Computed values

* rhombohedral IrRhSe₃ (space group R3̄), shells: Se 4p: PBEsol-1/2 on Se 4p minimum direct gap minus fundamental gap (PBEsol-1/2 on Se 4p) 0.16 eV